[r2SCAN meta-GGA] BaRhCuSb₂ (P4/nmm): partial DOS of Ba 5d states at E_F per eV and Ba atom = 0.48, partial DOS of Rh 4d states at E_F per eV and Rh atom = 1.22, partial DOS of Cu 3d states at E_F per eV and Cu atom = 0.082, partial DOS of Sb 5s states at E_F per eV and Sb atom = 0.040, partial DOS of Sb 5p states at E_F per eV and Sb atom = 0.43
[r2SCAN+U shifted to the HSE06 gap] Ta₃W(PO₄)₆ (R3): calculated offset of the absorption onset above the band gap = 0.06 eV, photon energy hν at the 10 per micron onset of direct absorption = 4.34 eV, 589 nm absorption coefficient due to k-conserving transitions = 0.073 per μm, ideal solar cell efficiency for a 0.5 μm thick absorber with direct absorption only = 19.7 %
[r2SCAN meta-GGA] La4ZnIn2 (R-3m): d_NN(La–Zn) = 3.33 Å, d_NN(La–In) = 3.35 Å
[r2SCAN meta-GGA] La₂Rh₄PdGe₃ (P4̄m2): Pd quadrupolar coupling constant C_Q (absolute value) = 10.3 MHz, highest nuclear quadrupole resonance frequency of palladium = 3.10 MHz